{"compound": "Pb31Se32S", "space_group": "C2/m", "method": "HSEsol", "calculated E_gap [eV]": 0.43}
{"compound": "CuBe₃AlO₅", "space_group": "No. 186", "method": "TASK", "calculated E_gap [eV]": 3.16}